{"compound": "Pd3 Sc1 Sn1", "space_group": "Cmcm", "method": "r2SCAN", "formation energy [eV atom⁻¹]": -0.8}